DFT results

Sn2Pb3Se2Te3 (100) in C2/m, film thickness 19.1 Å
functional: HSE06
E_vac − E_VBM: 4.45 eV

Ta8Pt in I4/mmm, (100) surface, 14.4 Å film
functional: PBEsol
E_surf: 3.40 J/m2

orthorhombic dibarium silicate, iron on the silicon site (Fe(Si)), 1/4 substitution
functional: r2SCAN
theoretical energy gap between occupied and unoccupied states: 0.810 eV

Sc-Ni-Ag compound Sc5NiAg4 in P4/mmm, (110) slab, film thickness 6.9 Å
functional: HSE06
remark: doubtful: it includes the strain energy of another functional's geometry
E_surf: 1.22 J/m2

Au-Sn-Bi compound Au2SnBi2 in P2_1/m
functional: PBEsol
shortest interatomic distance: 2.721 Å

Zr2CoGe (zirconium cobalt germanide) in P2_1/m
functional: MACE-MPA-0 (machine-learned potential)
B_0: 124 GPa

Ti-Ta-Nb compound Ti2TaNb8 in C2/m, (001) slab, film thickness 12.3 Å
functional: BEEF-vdW
electron work function: 3.88 eV

VCr5 in Cmmm, (010) surface, 18.0 Å film
functional: rev-vdW-DF2
density of states within about 0.2 eV of the Fermi energy: 0.756 states/eV per atom

Mg-Rh-In compound MgRhIn2 in Cmcm, (001) slab, film thickness 12.6 Å
functional: HSEsol
theoretical energy gap: 0.00 eV

Sc8C2O in C2/m
functional: r2SCAN
unit-cell parameter a: 11.22 Å
unit cell dimension b: 6.669 Å
lattice parameter c: 5.587 Å

Sc-Rh-Tl-Al compound Sc2Rh4TlAl in P4/mmm
functional: HISS
theoretical energy gap: 0.00 eV

AlSiO3 (10-10) in P-31m, film thickness 12.3 Å
functional: r²SCAN+D4
E_surf: 1.72 J/m2

Zr-Au-Ga-Sn compound ZrAuGaSn in Pmmm, neutral gallium-on-gold antisite defect (Ga(Au)), 32-atom supercell, referenced to the pure elements
functional: PBEsol
remark: doubtful
formation enthalpy: 0.28 eV

Ni4ZnO8 (nickel zinc oxide) in R-3m, iridium on the nickel site (Ir(Ni)) (site 1 of 2), 1/8 substitution
functional: r²SCAN+rVV10
remark: not the ground state; doubtful
total spin magnetic moment of the cell: 2.971 μB
largest atomic spin magnetic moment: 1.670 μB

YScCTe in P63mc
functional: TASK
density of states within about 0.4 eV of the Fermi energy: 0.108 states/eV per atom

CuSnO3 (copper metastannate) in R-3
functional: r2SCAN
density of states within about 0.4 eV of the Fermi energy: 0.460 states/eV per atom
spin polarization near E_F: -99.91 %
largest atomic spin magnetic moment: 0.659 μB

Y-Mn-Pt-Al compound Y2MnPt3Al4 in P-4m2, neutral vacant aluminum site (Va(Al)) (site 2 of 3), supercell of 30 atoms
functional: PBEsol
remark: doubtful: it relaxed to a cell whose proportions differ from the given one's by over 8%
density of states within about 0.4 eV of the Fermi energy: 0.623 states/eV per atom
spin polarization near E_F: -12.87 %
total spin magnetic moment of the cell: 7.865 μB
largest atomic spin magnetic moment: 2.890 μB

ordered Sn0.6Si0.4 in Cm
functional: r2SCAN
unit-cell parameter a: 7.481 Å
unit cell dimension b: 4.319 Å
lattice parameter c: 17.99 Å

Ca-Pt-Al compound CaPtAl2 in R3m, cadmium on the calcium site (Cd(Ca)), 1/8 substitution
functional: r2SCAN
unit-cell parameter a: 4.310 Å
lattice parameter c: 15.73 Å
average bond length at the dopant site (11 nearest neighbors): 3.182 Å
volume change per atom: -1.683 %

ScIn2N3 (scandium indium nitride) in P3m1, neutral vacant indium site (Va(In)) (site 2 of 2), supercell of 24 atoms
functional: LDA
remark: doubtful
theoretical largest eigenvalue gap in the neighborhood of the Fermi level: 0.404 eV

Hg4SrZn3O8 (mercury strontium zinc oxide) in R-3m
functional: r²SCAN+D3(BJ)
directionally averaged hole effective mass (harmonic mean): 1.252 m_e
HgZnO2–HgSrO2 mixing energy (R-3m endmembers as reference): 61.37 meV per atom

Al3Sc6In2GaN12 in P-1
functional: PBEsol
average volume per atom: 10.6 Å³ per atom

Zr3Ti3Sn2Si in P-62m, Sb substituting for Sn, 25% Sb
functional: r2SCAN
unit-cell parameter a: 7.252 Å
lattice parameter c: 3.906 Å
average bond length at the dopant site (9 nearest neighbors): 2.942 Å
volume change per atom: -0.272 %

Ag2SeO3 (silver(I) selenite) in P2_1/c, antimony on the selenium site (Sb(Se)), 1/8 substitution
functional: LDA
remark: doubtful: it includes the strain energy of another functional's geometry
substitution energy: -1.13 eV